Computed values

1. BaTe2 [I4/mmm, #139], temperature: 600, bands: hse06, doping: 20: Boltzmann transport at a constant relaxation time (r2SCAN's bands fitted to HSE06's, with spin-orbit coupling) Seebeck coefficient at 600 K and an electron concentration of 10²⁰ cm⁻³ in the constant relaxation time approximation -346 μV K⁻¹, electron conductivity effective mass m*c (n = 10²⁰ cm⁻³, T = 600 K) 0.66 m₀, n-type Nv*K* at 600 K and a carrier density of 10²⁰ cm⁻³ 11.6, n-type PF_max (600 K, τ = 10 fs) 132.6 μW/(cm K²), doping-optimised n-type power factor along the most favourable axis at 600 K for a 10 fs scattering time 381.2 μW/(cm K²), n-type power factor anisotropy at 600 K (best-axis peak over worst-axis value at the same doping) 26.3
2. PbHgS [P21/m], temperature: 600, bands: hse06, doping: 20: Boltzmann transport at a constant relaxation time (r2SCAN's bands fitted to HSE06's, with spin-orbit coupling) Seebeck coefficient at 600 K and an electron concentration of 10²⁰ cm⁻³ in the constant relaxation time approximation -199 μV K⁻¹, electron conductivity effective mass m*c (n = 10²⁰ cm⁻³, T = 600 K) 0.36 m₀, n-type Nv*K* at 600 K and a carrier density of 10²⁰ cm⁻³ 4.8, n-type PF_max (600 K, τ = 10 fs) 65.9 μW/(cm K²), doping-optimised n-type power factor along the most favourable axis at 600 K for a 10 fs scattering time 87.5 μW/(cm K²), n-type power factor anisotropy at 600 K (best-axis peak over worst-axis value at the same doping) 2.1